isolated slab of 4 cation layers cleaved from bulk rutile TiO2 (P42/mnm) along the (110) plane, 2×1 cell, with 1 × (O replaced by 2 Cl) on each face per 38 Å² cell by r2SCAN+rVV10 (remark: not checked against measurements; these methods wrongly put other TiO2 phases below rutile) → energy relative to the bulk rutile (P42/mnm) phase and free HCl and H2O at 0 K 136.7 meV per cation